Simulation summary

CrB-type YSi (Cmcm)
functional: r²SCAN
a-axis CTE at 300 K: 6.2 ppm/°C
αb (300 K): 10.2 ppm/°C
axial thermal expansivity αc at 300 K: 12.2 ppm/°C

MgCdZn2O4 (I-42m)
functional: r²SCAN
wavenumber of the most intense infrared band: 406 cm-1
infrared intensity IIR of the strongest IR-active phonon: 1951 km/mol
sum of infrared (IR) band intensities: 4065 km/mol
largest ωLO among the polar modes: 610 cm-1

Ba2YCoO5 (P2_1/c, monoclinic)
functional: r2SCAN+U and HSE06
largest ωLO among the polar modes: 708 cm-1

Be2SnGeP4 (I-4), holes
functional: HSE06 with spin–orbit coupling
thermoelectric power at 300 K and a carrier density of 1e+18 cm⁻³: 442 uV/K
thermoelectric power at 300 K and a carrier density of 1e+19 cm⁻³: 259 uV/K
thermoelectric power at 300 K and a carrier density of 1e+20 cm⁻³: 115 uV/K
thermoelectric power at 300 K and a carrier density of 1e+21 cm⁻³: 41 uV/K